Computed values

Compound; Space group; Case; Method; Remark; Minimum Cl-B distance [angstrom]; Minimum Cl-Ta distance [angstrom]; Cl offset from the nearest ideal B position [angstrom]; Cl jump distance [angstrom]
TaB2; P6/mmm; Cl migration by the interstitial mechanism, at the highest saddle for diffusion within the (001) plane, Cl next to 2 B and 2 Ta; r2SCAN meta-GGA; the real crystal is probably full of vacancies, unlike this ideal one; 1.71; 2.20; 1.10; 0.98